We ran r2SCAN molecular dynamics on one impact of a neutral 50 eV Ar atom on hydroxylated α-Al2O3(0001) with bridging OH at 15.3 per nm² (perpendicular incidence, path 1.44 Å from H lying 0.8 Å above the top and 0.95 Å from O lying at the top itself, slab temperature 0 K) (remark: the total energy wasn't well conserved; one trajectory, not a mean) and found that its total kinetic energy of the atoms remaining at the end of the 432 fs trajectory is 8.13 eV, its net potential energy gained by the end of the 432 fs simulation is 12.33 eV and its energy lost to the surrounding solid (modeled as damping) by the end of the simulation at 432 fs is 28.46 eV.
When the aqueous cleavage of the Si-O bond of Si(GeH3)3-OH (a cluster model of SiGe) by OH⁻ (explicit solvation by 3 further H2O, 1 mol dm⁻³ etchant, by an associative mechanism) is calculated with ωB97M-V/SMD//B3LYP-D4 (remark: this method missed its lab check), the activation free energy at 25 °C (largest rise from the reactants or any earlier minimum) is 54.0 kJ/mol, the log10(k_Eyring/s⁻¹) per bond at 25 °C with 1 mol/L etchant is 3.3 and the per-bond log_10(k_TST/L mol⁻¹ s⁻¹) at 25 °C in the dilute limit is 6.1.